Simulation summary

Calculations on the vanadium chromium silicide V2Cr3Si (P-3m1) with r2SCAN yield a largest atomic moment of 2.33 μB, a magnetisation of 0.00 T and a size of the spin polarisation at Fermi level of 0.00 %.

With r2SCAN, we obtain for the (011) surface plane of vanadium molybdenum germanide V8MoGe (P2/m) a surface energy of 2.60 J/m2.

When GaSe (phase not stated) is measured, the formation enthalpy is -158.99 kJ/mol (298 K). Calculations on gallium selenide (Iba2) with r2SCAN+rVV10 yield a formation energy of -0.54 eV/atom.

With PBEsol, we obtain for the (211) surface plane of Re-Co compound Re3Co (Pm-3n) (ISPIN = 1) a work function of 4.79 eV.

Calculations on the LiGa2SbSe2(100) surface (I-4m2) with r2SCAN+rVV10 yield a surface energy of 0.59 J/m2.

Calculations on the manganese aluminum silicide MnAlSi2 (Cmcm) with r2SCAN yield a theoretical band gap of 0.00 eV.

With r2SCAN+DMFT at 600 K, we obtain for yttrium manganite (P63cm) (double counting: following, kelvin: 600) a magnetic ions' share of the states at the poorer edge of the gap by DMFT, taken as 0 if there is no gap or a wide band sets it of 62 %.

Calculations on PdAl2O4 (P21/c) with r2SCAN yield a formation energy of -2.38 eV/atom.

Calculations on the magnesium scandium oxide Mg2Sc2O5 (P2/m) with r2SCAN yield a formation energy of -3.40 eV/atom.

Calculations on the Ni-Sn compound NiSn2 (Fm-3m) with r2SCAN yield a density of 8.17 g/cm³, a cohesive energy of 3.85 eV/atom and a states at Fermi level of 0.367 per eV per atom.

With r2SCAN, we obtain for the samarium molybdenum manganese silicide Sm2MoMn3Si4 (P-4m2) a formation energy of -0.61 eV/atom.

Calculations on Ta2MoO7 (P4/mmm) with r2SCAN+U+rVV10 yield a net magnetic moment of 0.00 μB/atom.